First-principles data

According to LAK on r2SCAN geometries, an O atom (bonded to 3 In and 1 Zn; 3.76 Å from the defect) at an O vacancy holding one H (charge -1; as H on metal; the missing O was bonded to 1 In and 2 Zn; nearest metals Zn at 1.9 Å, Zn at 2.0 Å, In at 2.4 Å, In at 2.7 Å and Zn at 2.8 Å) in amorphous 5:1:6 indium-gallium-zinc oxide (remark: such values missed their lab check; a learned potential made the glass; metals trap two of the electrons, and in HSE06 such forms are almost never as stable as charge +1) has a quadrupole coupling C_Q of ¹⁷O of 1.19 MHz.